With r2SCAN+rVV10//rev-vdW-DF2, we obtain for SiHI₂* → SiHI* + I* on Mo(111) (remark: the same calculation in rev-vdW-DF2 missed its lab check; the saddle is mainly another motion than the bond's breaking; a reactant or product has no intact minimum; further bonds break past the saddle) a forward barrier Ea,fwd, referenced to the adsorbed reactant of 0.04 eV.
Calculations on cyclic C(CHCH)CH(O)CHCHCHCH adsorbed on the Ru(101̄5) surface with optB88-vdW//rev-vdW-DF2 (remark: the same calculation in rev-vdW-DF2 missed its lab check) yield an energy of formation from CH₄(g), H₂O(g) and H₂(g) of 6.58 eV.
With ωB97M-V//ωB97X-D3(BJ), we obtain for the product complex of the gas-phase reaction MoH2Cp2 + Si(OSiH3)3 → MoHCp2 + SiH(OSiH3)3 (doublet; second reactant: a molecular model of an E′ centre, which is a threefold Si with an unpaired electron; surface modeled: silica) (remark: not checked against measurements) an enthalpy relative to the separated reactants at 298 K of -166.6 kJ/mol.
With detailed balance with unit sticking on optB88-vdW//rev-vdW-DF2, we obtain for Al(CH₃)₃(ads) on RhAl(110) with Al/Rh termination (remark: the same calculation in rev-vdW-DF2 missed its lab check on binding energies) a log₁₀ of the desorption rate coefficient in s⁻¹ at 200 °C of 3.3, a log₁₀ of the desorption rate coefficient in s⁻¹ at 300 °C of 5.8 and a log₁₀ of the desorption rate coefficient in s⁻¹ at 400 °C of 7.5.